- CdTe (cadmium telluride), iodine at the tellurium position, charge state +1: r2SCAN Bader charge of Cd (mean over 4 atoms 3.1 Å from the defect's centre) 0.62 e, Bader charge of Te (mean over 11 atoms 4.7 Å from the defect's centre) -0.59 e
- vapor-phase ligand metathesis of ScBr3 with BCl3 giving ScBr2Cl and BBrCl2: ωB97X-D3(BJ) Sc-Cl distance (new bond in the first product) 2.26 Å, Sc-Cl Mayer bond order (new bond in the first product) 1.11, Hirshfeld charge on the Sc in the first product 0.63 e, B-Br distance (new bond in the second product) 1.90 Å, B-Br Mayer bond order (new bond in the second product) 1.34, Hirshfeld charge on the B in the second product 0.14 e
- amorphous Ga2O3, Ga atom (bonded to 6 O at 1.92 to 2.12 Å), defect-free, quenched sample 7: r2SCAN with semicore states (remark: such values missed their lab check; a learned potential made the glass) quadrupole coupling C_Q of ⁷¹Ga -18.6 MHz
- 3C polytype of SiC (F-43m) with beryllium substituting for 3.12% of the carbon at a dopant density of 1.5×10²¹ cm⁻³, periodic dopant array, charge state q = 0, cell fixed to the undoped r2SCAN lattice, local symmetry -42m, no SOC: HSE06 on r2SCAN geometries (remark: not checked against measurements; another form is close in energy, and other methods may prefer it; the valence band edge is ill-defined) shift on doping of the lowest level into which the valence band edge splits (majority spin) -0.329 eV, spectral weight of the lowest level into which the valence band edge splits (majority spin) 61 %, shift on doping of the second-lowest level into which the valence band edge splits (majority spin) 0.778 eV, spectral weight of the second-lowest level into which the valence band edge splits (majority spin) 37 %
- oxidation of edge-site SiH-H at its Si-H bond on a Si₁₀ cage cluster capped with H (a model of the silicon (100) surface) by H2O2 in the presence of HCl in water, microsolvated by 3 additional waters, 1 M etchant with its components preassociated, oxidation in a single step: ωB97M-V/SMD//B3LYP-D4 (remark: this method missed its lab check; probably too high, as this functional overestimates saddles with a long O-O bond) electronic energy of the transition state relative to the separated reactants (Si-O forms, H-O forms, Si-H breaks, O-O breaks and H transfer) 95.6 kJ/mol
- TiN (titanium nitride) [Fm-3m], vacancy-mediated indium diffusion, occupying the N lattice site, associated with a missing N atom: PBEsol on r2SCAN geometries (remark: not checked against measurements) solute-vacancy binding energy (positive if they attract) 0.15 eV
- reaction of the MoO3 model cluster MoO2(OH)-OMoO2OH with HF2⁻ and NH4⁺ in water that breaks the Mo–O bond, 3 extra explicit H2O, [preassociated etchant] = 1 M, via initial coordination of the entering group to the metal: ωB97M-V/SMD//B3LYP-D4 (remark: this method missed its lab check; includes the metal's uptake of water; the metal may hold too few waters; forms with a further bridge, which can be much lower, were left out) electronic energy of the intermediate relative to the separated reactants (with the bond whole and a new group other than water on the metal) -110.8 kJ/mol, electronic energy of the product complex relative to the separated reactants -79.1 kJ/mol
- a-SiO2 (4.1 OH/nm²), reaction O-H* + O-Nb(OEt)4* → (O)2Nb(OEt)3* + EtOH (later ligand exchange; following O-H* + Nb(OEt)5 → O-Nb(OEt)4* + EtOH; the grafted Nb is bonded to one O and one OH of the surface), cell area 1.45 nm²: HSE06-D3(BJ)//r2SCAN+rVV10 (remark: not checked against measurements; one patch of a glass that a learned potential made) reaction energy (to the separated products) 0.75 eV, reaction energy (to the separated products, at the best site found) 0.54 eV, reaction energy (to the adsorbed products, before desorption) -0.57 eV, desorption energy of the gaseous product 1.32 eV
- M-phase (P21/c) HfO2 (001) film with 6 layers of metal ions and vacuum on both sides, 2×1 in-plane supercell, bare slab, 1 Nb replacing Hf plus 1 N replacing O in a 53 Å² cell, dopants in the film's middle layers: one-shot HSE06 on r2SCAN+rVV10 orbitals and geometries (remark: not checked against measurements) solution energy (taking up monoclinic NbON and giving off monoclinic HfO2) 0.585 eV per Nb
- zinc-blende GaP [F-43m], O on P's site next to Si on Ga's site, charge 0, Cs symmetry, atom: the defect's O, with 1 Si and 1 Ga as neighbours: r2SCAN bond angle Si-O-Ga 145 degrees
- Ge-Si bond oxidation in SiGe (modeled as a Ge(SiH3)(OH)F-SiH3 cluster) by peracetic acid (PAA) in aqueous solution, 3 more waters included explicitly, 1 mol dm⁻³ etchant, oxidation proceeds stepwise: PBE0-D3(BJ)/SMD//B3LYP-D4 (remark: this method missed its lab check; ωB97M-V's barriers for Ge and SiGe are far above those from measured etch rates) Gibbs energy barrier at 25 °C (largest rise from the reactants or any minimum reached first) 64.9 kJ/mol, log10 of the Eyring rate per bond in s⁻¹ (25 °C, 1 mol/L of etchant) 1.4
- threefold-coordinated Si with back bonds to one Ge, one O and one Si near the interface of HfO2/SiO2 on Si-strained Si0.5Ge0.5(001), 0.4 Å into the Si0.5Ge0.5 from interface 4, the lower (001) face of Si0.5Ge0.5 against SiO2, total charge 0, reaction: Si-H + H′2 → Si-H′ + HH′: HISS + transition-state theory with a kT/h prefactor (remark: one path at one site in one model; the products have a lower arrangement; the same calculation in HSE06 missed its lab check) log10 of the zero-point-corrected reverse rate per second (at 125 °C) -9.7, log10 of the zero-point-corrected reverse rate per second (at 400 °C) -0.2